Calculated properties

We ran B3LYP-D4/C-PCM with 12 explicit outer waters on aqueous [In(C3H11N2)(OH)(H2O)4]³⁺ (octahedral, singlet, ligand bound by 1 amine N, protonated at amine N; ligand, in any protonation state: 1,3-diaminopropane) and found that its average In–N(amino) bond distance is 2.244 Å, its average indium–hydroxide bond distance is 2.100 Å, its In–water bond distance (avg.) is 2.242 Å, its number of hydrogen bonds accepted from the solute by outer-shell water molecules is 11 and its number of solute–outer water hydrogen bonds with the solute as acceptor is 2.